- a-InGaZnO4 cooled at a rate of 3 × 10¹² K/s, O atom (bonded to 2 In and 2 Zn; 3.31 Å from the defect) at interstitial H (charge -1; as H on metal; nearest metals Ga at 1.6 Å, In at 2.1 Å, Zn at 2.6 Å, Zn at 3.2 Å and Zn at 3.3 Å): LAK on r2SCAN geometries (remark: such values missed their lab check; a learned potential made the glass; usually not the lowest form at this charge; includes a lasting rearrangement of the glass) ¹⁷O quadrupole coupling constant (C_Q) 2.98 MHz